Calculated properties

When InPuBr4 in C2/c is calculated with r²SCAN+U, the ⟨q_Bader⟩(In) is 0.78 e, the ⟨q_Bader⟩(Pu) is 1.95 e and the ⟨q_Bader⟩(Br) is -0.68 e. When MoPd6Cu in P4/mmm is calculated with DFT (r2SCAN), the ⟨q_Bader⟩(Mo) is 1.10 e, the ⟨q_Bader⟩(Pd) is -0.23 e and the ⟨q_Bader⟩(Cu) is 0.26 e. When NbMoGe in Pnma is calculated with DFT (r2SCAN), the ⟨q_Bader⟩(Nb) is 0.94 e, the ⟨q_Bader⟩(Mo) is 0.09 e and the ⟨q_Bader⟩(Ge) is -1.03 e. We ran DFT (r2SCAN) on Nb5S2 in C2/c and found that its ⟨q_Bader⟩(Nb) is 0.64 e and its ⟨q_Bader⟩(S) is -1.59 e. When Zr3NiAl3Ge2 in P-62m is calculated with DFT (r2SCAN), the ⟨q_Bader⟩(Zr) is 1.37 e, the ⟨q_Bader⟩(Ni) is -3.06 e, the ⟨q_Bader⟩(Al) is 1.15 e and the ⟨q_Bader⟩(Ge) is -2.25 e. When L10 FePd is calculated with DFT (r2SCAN), the ⟨q_Bader⟩(Fe) is 0.57 e and the ⟨q_Bader⟩(Pd) is -0.57 e. We ran DFT (r2SCAN) on LaY2In9 in P4/mmm and found that its ⟨q_Bader⟩(La) is 1.21 e, its ⟨q_Bader⟩(Y) is 1.46 e and its ⟨q_Bader⟩(In) is -0.46 e. When NiCu4Au3 in I4/mmm is calculated with DFT (r2SCAN), the ⟨q_Bader⟩(Ni) is 0.10 e, the ⟨q_Bader⟩(Cu) is 0.28 e and the ⟨q_Bader⟩(Au) is -0.40 e. We ran r²SCAN+U on Pb2CeCrO6 in P2_1/c and found that its ⟨q_Bader⟩(Pb) is 1.38 e, its ⟨q_Bader⟩(Ce) is 2.35 e, its ⟨q_Bader⟩(Cr) is 2.10 e and its ⟨q_Bader⟩(O) is -1.20 e. When Cs2MnRhS4 in C2/c is calculated with r²SCAN+rVV10, the ⟨q_Bader⟩(Cs) is 0.82 e, the ⟨q_Bader⟩(Mn) is 1.10 e, the ⟨q_Bader⟩(Rh) is 0.37 e and the ⟨q_Bader⟩(S) is -0.78 e. When Y3RuGa3 in C2/m is calculated with DFT (r2SCAN), the ⟨q_Bader⟩(Y) is 1.60 e, the ⟨q_Bader⟩(Ru) is -1.36 e and the ⟨q_Bader⟩(Ga) is -1.15 e. When Cu3TiTe2Se2 in Cmm2 is calculated with DFT (r2SCAN), the ⟨q_Bader⟩(Cu) is 0.26 e, the ⟨q_Bader⟩(Ti) is 1.52 e, the ⟨q_Bader⟩(Te) is -0.41 e and the ⟨q_Bader⟩(Se) is -0.74 e. When Ag2ZrTe3 in C2/m is calculated with r²SCAN+rVV10, the ⟨q_Bader⟩(Ag) is 0.05 e, the ⟨q_Bader⟩(Zr) is 1.75 e and the ⟨q_Bader⟩(Te) is -0.62 e. When Cs2TlAgBr4 in Cmcm is calculated with r²SCAN+rVV10, the ⟨q_Bader⟩(Cs) is 0.84 e, the ⟨q_Bader⟩(Tl) is 0.67 e, the ⟨q_Bader⟩(Ag) is 0.42 e and the ⟨q_Bader⟩(Br) is -0.69 e. When Y3In4 in R-3 is calculated with DFT (r2SCAN), the ⟨q_Bader⟩(Y) is 1.46 e and the ⟨q_Bader⟩(In) is -1.09 e. We ran DFT (r2SCAN) on CsGaH4 in P4_2/nmc and found that its ⟨q_Bader⟩(Cs) is 0.85 e, its ⟨q_Bader⟩(Ga) is 1.03 e and its ⟨q_Bader⟩(H) is -0.47 e. We ran DFT (r2SCAN) on ScCu in Cmcm and found that its ⟨q_Bader⟩(Sc) is 1.48 e and its ⟨q_Bader⟩(Cu) is -1.48 e. When Ba8PtIn2 in C2/m is calculated with DFT (r2SCAN), the ⟨q_Bader⟩(Ba) is 0.84 e, the ⟨q_Bader⟩(Pt) is -2.33 e and the ⟨q_Bader⟩(In) is -2.18 e. When Cs3Fe2Cl9 in P-3m1 is calculated with r²SCAN+U+rVV10, the ⟨q_Bader⟩(Cs) is 0.87 e, the ⟨q_Bader⟩(Fe) is 1.66 e and the ⟨q_Bader⟩(Cl) is -0.66 e. We ran DFT (r2SCAN) on CaPd2GaGe in P4/nmm and found that its ⟨q_Bader⟩(Ca) is 1.44 e, its ⟨q_Bader⟩(Pd) is -0.82 e, its ⟨q_Bader⟩(Ga) is 0.24 e and its ⟨q_Bader⟩(Ge) is -0.04 e. When AgPdAsO6 in P-31c is calculated with DFT (r2SCAN), the ⟨q_Bader⟩(Ag) is 1.29 e, the ⟨q_Bader⟩(Pd) is 1.59 e, the ⟨q_Bader⟩(As) is 2.83 e and the ⟨q_Bader⟩(O) is -0.95 e. We ran r²SCAN+U on Co3Mn3Sn2O16 in Cm and found that its ⟨q_Bader⟩(Co) is 1.68 e, its ⟨q_Bader⟩(Mn) is 2.01 e, its ⟨q_Bader⟩(Sn) is 2.59 e and its ⟨q_Bader⟩(O) is -1.02 e. When CdScNpO6 in P-31c is calculated with DFT (r2SCAN), the ⟨q_Bader⟩(Cd) is 1.43 e, the ⟨q_Bader⟩(Sc) is 2.09 e, the ⟨q_Bader⟩(Np) is 2.90 e and the ⟨q_Bader⟩(O) is -1.07 e. We ran r²SCAN+rVV10 on Sr4Pt in Cmce and found that its ⟨q_Bader⟩(Sr) is 0.68 e and its ⟨q_Bader⟩(Pt) is -2.73 e.